Rb₄CaCd₃F₁₂ (rubidium calcium cadmium fluoride) [Im-3m] by r²SCAN + SOC → valence-band spin splitting Δv 0.00 meV, spin-splitting parameter α of the valence band 0.00 eV Å, conduction-band spin splitting 0.00 meV, coefficient α of the linear-in-k spin splitting in the conduction band 0.00 eV Å
C₁₉H₁₆O₃ [P-1] by r²SCAN+rVV10 → ΔHf -0.15 eV/atom
La₂Fe intermetallic [Pnma] by DFT (r2SCAN) → maximum sphere-projected spin moment 2.61 Bohr magnetons, altermagnetic stabilisation energy, min E_other − min EAM -11 meV per magnetic atom
Ba2MgAu4Si3 [P-4m2] by DFT (r2SCAN) → average interband ε₂ between 800 and 2500 nm 23
La6Rh2IrN [R3] by DFT (r2SCAN) → average Bader charge of La 1.24 e, average Bader charge of Rh -1.85 e, average Bader charge of Ir -1.91 e, average Bader charge of N -1.82 e
Na₃La₂NpSe₆ (sodium lanthanum neptunium selenide) [C2/m] by hybrid DFT (HSE06) → calculated minimum direct band gap 2.22 eV
Y₃PdO₆ (yttrium palladium oxide) [R-3] by DFT (r2SCAN) → E_hull 87 meV/atom, cohesive energy Ec 6.34 eV/atom, density 5.50 g/cm³
TlCeVCl₆ (thallium cerium vanadium chloride) [P-31c] by r²SCAN+U+rVV10 → ΔHf -1.92 eV/atom